First-principles data

Crystal  Method  Remark  Log10 of the compensating charge per cm³
crystal of WS2 with tantalum doping of 10^19.25 per cm³, thermally annealed at 425 °C following 800 °C growth at anion share 0.7 under hydrogen at 10^−3.5 bar  Ours   (r²SCAN)  hydrogen from H2 or its compound with the anion, whichever gives it the lower chemical potential; an upper limit  12